{"compound": "LaLu3S6 (10-1)", "space_group": "P2_1/m, no. 11", "method": "DFT (r2SCAN)", "surface energy [J/m²]": 0.8}
{"compound": "Ti2VO4", "space_group": "C2/c, no. 15", "method": "r²SCAN+U", "density [g/cm³]": 4.44, "energy above competing phases [meV/atom]": 54}
{"compound": "Pb3(BO3)2", "space_group": "P-1", "method": "r²SCAN with independent particles and HSE06's gap, at long wavelengths", "long-wave birefringence by independent particles": 0.179, "long-wave refractive index by independent particles": 2.06}
{"compound": "KYBeF6", "space_group": "P2_1/m, no. 11", "system": "temperature: 300, mass of: F, mass: 4.8", "method": "Boltzmann equation in r²SCAN, with F's mass set to 4.8", "mean width of the phonons, as a share of their frequency, at 300 K by the Boltzmann equation in r2SCAN, with one element's mass changed [%]": 8.11}
{"compound": "antifluorite Mg2C", "method": "hybrid DFT (HSE06)", "calculated least direct gap [eV]": 2.31}
{"compound": "Ca7Mo4O19", "space_group": "C2/m, no. 12", "method": "hybrid DFT (HSE06)", "calculated least direct gap [eV]": 3.50, "density [g/cm³]": 4.43, "energy above competing phases [meV/atom]": 109}
{"compound": "BaLaCuS3 (101)", "space_group": "Pnma, no. 62", "method": "DFT (r2SCAN)", "surface energy [J/m²]": 0.6}
{"compound": "UHf4N6", "space_group": "Cmcm, no. 63", "method": "DFT (r2SCAN)", "largest atomic moment [μB]": 1.79, "magnetisation [T]": 0.00, "size of the spin polarisation at Fermi level [%]": 0.00, "lead of parallel spins over the best other order [meV per magnetic atom]": -26}
{"compound": "Cs2HgSe2", "space_group": "I4/mmm, no. 139", "method": "hybrid DFT (HSE06)", "formation energy [eV per atom]": -1.0}
{"compound": "MgTaRh2", "space_group": "I4/mmm, no. 139", "method": "DFT (r2SCAN)", "formation energy [eV per atom]": -0.6}
{"compound": "Fe2Ni3 (31-1)", "space_group": "C2/m, no. 12", "method": "DFT (r2SCAN)", "surface energy [J/m²]": 2.2}
{"compound": "Er2Ir3Si", "space_group": "R-3m, no. 166", "method": "DFT (r2SCAN)", "remark": "4f moments left out", "net magnetic moment [μB per atom]": 0.0}
{"compound": "WPd2", "space_group": "Immm", "method": "DFT (PBEsol)", "shear modulus [GPa]": 123, "Young's modulus [GPa]": 321}
{"compound": "Ca3MoO6", "space_group": "R-3, no. 148", "method": "hybrid DFT (HSE06)", "formation energy [eV per atom]": -2.7}
{"compound": "Fe11O12", "space_group": "P-1, no. 2", "system": "element: Fe", "method": "PBEsol+U+V", "mean U by linear response [eV]": 6.62, "mean V to the ligands by linear response [eV]": 0.69, "d share of the valence-band top by PBEsol+U+V [%]": 33}
{"compound": "Sc2Ti2O7", "space_group": "C2/m, no. 12", "method": "DFT (r2SCAN)", "lattice thermal conductivity along a at 300 K by the Boltzmann equation in r2SCAN [W/(m K)]": 7.61, "lattice thermal conductivity along b at 300 K by the Boltzmann equation in r2SCAN [W/(m K)]": 6.34, "lattice thermal conductivity along c at 300 K by the Boltzmann equation in r2SCAN [W/(m K)]": 6.34, "free path beyond which half of the heat is carried at 300 K by the Boltzmann equation in r2SCAN [nm]": 38.1, "mean lattice thermal conductivity with one isotope of each element at 300 K by the Boltzmann equation in r2SCAN [W/(m K)]": 6.78, "share of the heat-carrying phonons' scattering that is by four-phonon collisions at 300 K by the Boltzmann equation in r2SCAN [%]": 14.3}